Simulation summary

Task: estimate the r²SCAN result for Cl in an interstitial position (Cl_i) in sinoite (Si2ON2).
Answer: distance from the Cl atom to its nearest neighbour, N (charge +1) 1.78 Å, distance from the Cl atom to its nearest neighbour, O (charge 0) 2.29 Å and distance from the Cl atom to its nearest neighbour, O (charge -1) 2.65 Å